Calculated properties

| Crystal | Space group | Method | Remark | Theoretical electronic band gap [eV] |
|---|---|---|---|---|
| MnPtS4 | P2/m | hybrid DFT (HSE06) | not the ground state | 0.27 |